Formula  Symmetry  Functional  Formation energy from the elements [eV/atom]  measured
BaCoO$_2$  P3$_1$21  DFT-r2SCAN  -2.00  -
NiV2Te2O10  P-1  r2SCAN+U  -1.74  -
Li3LuBi2  P-3m1  DFT-r2SCAN  -0.73  -
GaCrSbO$_6$  P4$_2$nm  r2SCAN+U  -1.93  -
MgBr$_2$·2H$_2$O  C2/m  DFT-PBE  -1.23  -
Mg$_2$Pd$_4$HgBi  P4/mmm  DFT-r2SCAN  -0.45  -
Ca2C  Pnma  DFT-r2SCAN  0.27  -
BaMnO$_2$  I$\bar{4}$2d  r2SCAN+rVV10  -2.36  -
GdMnGe  Pnma  DFT-r2SCAN  -0.66  -
AgRhP$_2$Se$_6$  P$\bar{3}$1c  r2SCAN+rVV10  -0.26  -
CrCoB8  P2/m  DFT-r2SCAN  -0.16  -
HfTa3Te6  Cm  r2SCAN+rVV10  -0.50  -
In2TaNb2S6  R32  r2SCAN+rVV10  -1.10  -
BiCuOTe  P4/nmm  DFT-r2SCAN  -0.60  -
Li$_2$MnN$_2$  I$\bar{4}$2d  DFT-r2SCAN  -0.58  -
CdCoTc$_2$O$_6$  R3  r2SCAN+U  -1.55  -
MnCrO$_2$(OH)$_2$  Pc  r2SCAN+U  -1.76  -
LaBi$_2$O$_4$Cl  P4/mmm  DFT-PBE  -1.99  -
Ba$_2$BeO$_3$  Cmcm  DFT-r2SCAN  -2.79  -
Ti$_2$Ni$_3$Be  P6$_3$/mmc  DFT-r2SCAN  -0.41  -
Cs4CoFe3O8  P1  r2SCAN+U  -1.68  -
FeRhAs  Pnma  DFT-PBE  -0.22  -
Co$_2$As (dicobalt arsenide)  Amm2  DFT-r2SCAN  0.00  Co2As (phase not stated): formation enthalpy = -13.5 kcal/mol (298 K)
Cd4GaSbTe4  R3m  r2SCAN+D3  -0.44  -